Compound; System; Functional; Remark; Calculated average energy above E_v of the dopant-induced gap band in the majority-spin channel [eV]; Calculated bottom of the majority-spin impurity band in the band gap, measured from the valence band maximum [eV]; Calculated top of the majority-spin in-gap impurity band relative to the VBM [eV]; Electron occupancy of the in-gap impurity band in the majority-spin channel [%]; Sn site-projected character of the majority-spin impurity band (IB) within the bandgap [%]; Proportion of the impurity-induced majority-spin gap states on the tin atom's nearest neighbours [%]
Al-site-doped AlN (P63mc, [Sn]/([Sn]+[Al]) = 2.78%, N_Sn = 1.3×10²¹ cm⁻³); periodically repeated neutral dopants, lattice constants fixed at the undoped r2SCAN values, no SOC; TASK on r²SCAN geometries; not checked against measurements; 3.97; 3.81; 4.04; 100; 31; 55